{"formula": "a-InGaZnO₄ (cooling rate 3 K/ps)", "case": "Zn atom (bonded to 3 O and 1 H; to 4 O without the defect; 1.88 Å from the defect) at an O vacancy holding one H (charge -1; as H on metal; the missing O was bonded to 1 Ga and 2 Zn; nearest metals Ga at 1.8 Å, Zn at 2.0 Å, Zn at 2.7 Å, Ga at 3.0 Å and Ga at 3.3 Å)", "xc": "r2SCAN", "remark": "such values missed their lab check; a learned potential made the glass; metals trap two of the electrons, and in HSE06 such forms are almost never as stable as charge +1; includes a lasting rearrangement of the glass", "nuclear quadrupole coupling constant C_Q of ⁶⁷Zn [MHz]": 37.6, "η_Q": 0.74}